First-principles data

Compound	Symmetry	Case	Method	Lowest zone-center optical phonon frequency (negative if imaginary) [cm⁻¹]
tetragonal CuAuCdGeTe4	I-4	-	PBEsol	27.83
tetragonal Ni2Cu2Al	I4/mmm	-	r²SCAN	164.2
Cs2GeP2	Ibam	-1.2% biaxial strain in the (100) plane	r²SCAN	40.25
Ag4IrCu	I422	on the lattice of Mg4IrCu	PET-OMat-S (machine-learned potential)	39.68